Calculated properties

Calculations on a Pb atom occupying a Sb lattice site in Sb2Te3 in R-3m, no. 166 ((0001)-oriented, in-plane biaxial strain of -1%, 1 of 14 sites doped) with PET-OMat-S+D3(BJ) (machine-learned potential) yield a substitution energy of -0.45 eV. Calculations on a Ru atom occupying a Ga lattice site in CsCl-type CoGa (1 out of 16) with GGA-PBE yield a substitution energy of 1.41 eV. Calculations on a Pb atom occupying an Al lattice site (site 2 of 2) in InGaAl2O6 in R3, no. 146 (1 out of 8) with GGA-PBE yield a substitution energy of 6.79 eV. Calculations on a P atom occupying a S lattice site (site 3 of 3) in NbSn2S6 in P-3m1, no. 164 (1 out of 24) with PBE+D3(BJ) yield a substitution energy of 1.47 eV. Calculations on a Pt atom occupying a Co lattice site in FeCoNi in I4mm, no. 107 (1 out of 9) with r²SCAN (remark: doubtful: it includes the strain energy of another functional's geometry) yield a substitution energy of -0.32 eV. Calculations on a Zr atom occupying a Ti lattice site in BaSrTi2O6 in Amm2, no. 38 (1 out of 6) with r²SCAN yield a substitution energy of -0.65 eV. With PET-OMat-S (machine-learned potential), we obtain for a Hf atom occupying an Y lattice site in YSeH in P-6m2, no. 187 (biaxially strained by +0.5% in the ordered crystal's own (0001) plane, 1 out of 8) a substitution energy of 1.95 eV. With r2SCAN+D4, we obtain for an I atom occupying a Se lattice site in antifluorite Li2Se (1 out of 16) a substitution energy of 2.51 eV. With GGA-PBEsol, we obtain for Na substituting for Ca in Ca3NbO4 in Pm-3m (1 in 12) a substitution energy of 1.52 eV. With PBEsol+D3(BJ), we obtain for Se substituting for P (next to 4 In) in In3Al3P2Sb4 in P3m1 (1 in 6) (remark: doubtful: it includes the strain energy of another functional's geometry) a substitution energy of 0.07 eV. With PBE+D3(BJ), we obtain for an In atom occupying a Zn lattice site in ordered Zn0.25Cd0.75O in P-43m, no. 215 (1 out of 4) (remark: doubtful) a substitution energy of -0.44 eV. With PET-OMat-S (machine-learned potential), we obtain for Sb substituting for Si in Pt5InSi in P4/mmm (1 in 4) a substitution energy of 1.77 eV. With revPBE, we obtain for a Mn atom occupying a Fe lattice site in R-phase BiFeO3 (1 out of 6) (remark: doubtful: it includes the strain energy of another functional's geometry) a substitution energy of -0.81 eV. With PET-OMAD-S (machine-learned potential), we obtain for Sb substituting for Si in Si in R-3m (under -2.4% of biaxial strain in the (111) plane, 1 in 32) a substitution energy of 1.09 eV. With GGA-PBE, we obtain for Cd substituting for Mg in Mg2Ag in I4/mmm (1 in 18) (remark: doubtful: it includes the strain energy of another functional's geometry) a substitution energy of 0.02 eV. Calculations on a Pb atom occupying a Sn lattice site in hexagonal Ni3Sn (1 out of 6) with GGA-PBE (remark: doubtful: it includes the strain energy of another functional's geometry) yield a substitution energy of 1.42 eV. With GGA-PBE, we obtain for Pb substituting for Na in NaLiTaNbO6 in R3 (1 in 4) (remark: doubtful: it includes the strain energy of another functional's geometry) a substitution energy of 3.16 eV. With optB88-vdW, we obtain for Sn substituting for Bi (site 2 of 2) in Pb2Bi2Te5 in Cm (1 in 8) (remark: doubtful: it includes the strain energy of another functional's geometry) a substitution energy of 0.22 eV. With PET-OMat-S (machine-learned potential), we obtain for a vanadium atom occupying a Cd lattice site in ordered CdTe0.5Se0.5 in P-4m2, no. 115 (1 out of 16) a substitution energy of 1.14 eV. With r²SCAN, we obtain for a P atom occupying a Si lattice site (site 5 of 5) in Si5C3Ge2 in Cm, no. 8 (1 out of 15) a substitution energy of 0.34 eV. With GGA-PBEsol, we obtain for an Al atom occupying a Sn lattice site (site 2 of 2) in ordered Sn0.75Ge0.25O2 in Cmmm, no. 65 (1 out of 6) (remark: doubtful) a substitution energy of -1.38 eV. Calculations on a S atom occupying a Br lattice site in a sheet of NiBr2 (1 out of 24) with r²SCAN yield a substitution energy of 1.77 eV. Calculations on a Pb atom occupying a Sb lattice site (site 2 of 2) in ordered Sb2Se1.5Te1.5 in P-1, no. 2 (1 out of 12) with rev-vdW-DF2 (remark: doubtful) yield a substitution energy of -0.31 eV. With MACE-MPA-0 (machine-learned potential), we obtain for Si substituting for As in In2PAs in C222 (under +1% of biaxial strain in the (110) plane ({100} on the underlying cubic axes), 1 in 8) a substitution energy of 1.17 eV.